- a regular Si-O bond near the interface of Si4O5N2 on Si(001), 1.4 Å into the amorphous Si4O5N2 from interface 1, total charge 0, reaction: among the atoms of Si-O + H2, a step that breaks H-H and forms Si-H and O-H: HISS (remark: one path at one site in one model; a more direct path may be much lower; not checked against measurements) apparent reaction barrier measured from the isolated neutral site and gaseous H2 2.88 eV
- a regular Hf-O bond near the interface of monoclinic HfO2(001) on amorphous SiO2, 0.1 Å into the monoclinic HfO2 from interface 2, total charge 0, reaction: among the atoms of Hf-O + H2, a step that breaks Si-O and H-H and forms Si-H, Si-O and O-H: r2SCAN (remark: one path at one site in one model; a more direct path may be much lower; not checked against measurements) apparent reaction barrier measured from the isolated neutral site and gaseous H2 2.21 eV
- interfacial O vacancy in Al-doped HfO2/SiO2 on Si(001), 2.3 Å into the amorphous SiO2 from interface 2, the first interface of SiO2 with HfO2, total charge 0, reaction: Si-Si + H2 → Si-H + H-Si: HISS (remark: one path at one site in one model; an end point may not be fully relaxed; not checked against measurements) apparent reaction barrier measured from the isolated neutral site and gaseous H2 2.03 eV, E_FS − E(site⁰) − E(H2, gas) -1.04 eV